AsPPo$_{3}$ (P2/c), +2.25% equibiaxial strain in (100) by PET-MAD-S 1.6+D3(BJ) (machine-learned potential) => elastic strain energy 2.757 meV per atom, ⟨σ$_{∥}$⟩ (tension positive) 0.612 GPa
N$_{5}$Nb$_{3}$TaV (Cm), -2% equibiaxial strain in (001) by r2SCAN meta-GGA => elastic strain energy 19.73 meV per atom, ⟨σ$_{∥}$⟩ (tension positive) -15.34 GPa
Al$_{2}$AsB$_{3}$P$_{4}$ (R3m), -2% equibiaxial strain in (0001) by DFT (PBEsol) => elastic strain energy 9.430 meV per atom, ⟨σ$_{∥}$⟩ (tension positive) -4.828 GPa
Co$_{2}$Ga$_{4}$NiY (R-3m), uniaxial [0001] strain of -0.5% by MACE-MPA-0 (machine-learned potential) => elastic strain energy 0.159 meV per atom, uniaxial stress σ (positive in tension) -0.664 GPa
α2-AlTi$_{3}$, -2.4% equibiaxial strain in (10-10) by DFT (PBEsol) => elastic strain energy 13.45 meV per atom, ⟨σ$_{∥}$⟩ (tension positive) -5.672 GPa
O$_{5}$Ta$_{2}$ (C2/m), uniaxial [100] strain of +2.4% by r2SCAN meta-GGA => elastic strain energy 0.570 meV per atom, uniaxial stress σ (positive in tension) 0.737 GPa
2H-SZn, under +1.2% shear between [1-100] and [11-20] by Stillinger-Weber (force field) => elastic strain energy 0.199 meV per atom, τ 0.266 GPa